We ran HISS on the neutral Al vacancy (site 2 of 4) in Ti-Ag-Al compound TiAg₂Al₉ (P4/mmm) (48-atom simulation cell) and found that its density of states within about 0.4 eV of the Fermi level is 0.328 states/eV per atom.
When a Ti-on-Sc substitution in Sc-Mn-Rh compound ScMnRh₂ (P4/mmm) (1 out of 8) is calculated with r2SCAN meta-GGA, the density of states within about 0.4 eV of the Fermi level is 0.406 states/eV per atom, the spin polarisation near the Fermi level is 32.23 %, the net spin moment of the cell is 35.67 μB and the largest spin moment on one atom is 4.051 μB.
When the Au-Zn-Ga compound AuZn₄Ga (P4/mmm) is calculated with HSE06 hybrid DFT, the density of states within about 0.4 eV of the Fermi level is 0.184 states/eV per atom.
We ran r2SCAN meta-GGA on a Se-on-As substitution (next to 1 Ca, 3 Y and 2 Zr) in CaY₂ZrAs₄ (calcium yttrium zirconium arsenide) (P2/m) (1 out of 16) and found that its density of states within about 0.4 eV of the Fermi level is 0.146 states/eV per atom.
We ran DFT (PBEsol) on the Ca-Zr-Zn compound CaZr₂Zn₆ (P6/mmm) and found that its density of states within about 0.4 eV of the Fermi level is 0.665 states/eV per atom.
We ran mBEEF on a neutral Mo antisite on the vanadium site (next to 2 S and 4 Se) in VMoS₃Se (Pmm2) (24-atom simulation cell) and found that its density of states within about 0.4 eV of the Fermi level is 0.431 states/eV per atom.
We ran TM on a Bi-on-Ta substitution (next to 3 Se and 3 Te) in WTaSe₃Te (P3m1) (1 out of 8) (remark: doubtful: the cells may differ in a second way, such as a distortion that only some of them made, so their differences needn't come from the stated change) and found that its density of states within about 0.4 eV of the Fermi level is 0.348 states/eV per atom.
We ran AM05 on Hf6Zr2CN7 (Pmmm) and found that its density of states within about 0.4 eV of the Fermi level is 0.278 states/eV per atom.